Calculated properties

crystal	symmetry	system	functional	remark	top optical phonon [cm⁻¹]	measured
hcp Re	P63/mmc	+1.5% biaxial strain in the (0001) plane, other dimensions held	EAM (force field)	without LO-TO splitting	244	-
cubic NaLaTiNbO6	F-43m, cubic	-	SevenNet-0 (machine-learned potential)	without LO-TO splitting	755	-
orthorhombic Ba2HfTiSe6	Pmm2, orthorhombic	-	PET-MAD-S 1.6 (machine-learned potential)	without LO-TO splitting	262	-
Pb2Zn3S4Se	R3m	-	PET-OMAD-S (machine-learned potential)	without LO-TO splitting	321	-
rhombohedral Ag2TaNbO6	R-3, rhombohedral	-	PBE	without LO-TO splitting	863	-
C	R-3m	-	LDA	without LO-TO splitting	1612	C (diamond, Fd-3m): highest zone-centre phonon 1332.3 cm⁻¹ (Raman)
ordered AlSe0.5S0.5	-	two-dimensional crystal, in the unit cell of Ga2SeS	PET-OMAD-S (machine-learned potential)	without LO-TO splitting	465	-
trigonal Mo7Ir3	P3m1, trigonal	-	MACE-MPA-0 (machine-learned potential)	without LO-TO splitting	186	-
monoclinic LaCN	C2/m, monoclinic	-	MACE-MPA-0 (machine-learned potential)	without LO-TO splitting	1553	-
tetragonal Ca2TiSnO6	P4/mmm, tetragonal	-	PBE	without LO-TO splitting	768	-
rhombohedral PtCu2Al2	R3m, rhombohedral	-	EAM (force field)	doubtful: it relaxed to a cell whose proportions differ from the given one's by over 8%; without LO-TO splitting	283	-
tetragonal tin(IV) oxide	P42/nmc, tetragonal	at 2 gigapascals	PBE	without LO-TO splitting	698	SnO2 (rutile, P42/mnm) at ambient pressure: highest zone-centre phonon 776 cm⁻¹ (B2g Raman)
InGaS3	I4/mcm	-	MACE-MPA-0 (machine-learned potential)	without LO-TO splitting	367	-
PbHgSeTe	R3m	-	PET-OMat-S (machine-learned potential)	without LO-TO splitting	122	-
tetragonal caesium silver antimony iodide	P4/mmm, tetragonal	-	PBE	without LO-TO splitting	114	-
cubic ThPdSn	F-43m, cubic	-	PBEsol	without LO-TO splitting	140	-